Computed values

Within SevenNet-0 (machine-learned potential), the (0 0 1) surface of cubic PtCaSi (No. 198) (12.6 Å film) is found to have a specific surface energy of 0.96 J/m².
Within r²SCAN+rVV10+SOC, the (0 1 0) surface of monoclinic CuYCaTe3 (No. 11) (6.3 Å film) (remark: doubtful: it includes the strain energy of another functional's geometry) is found to have a specific surface energy of 0.86 J/m².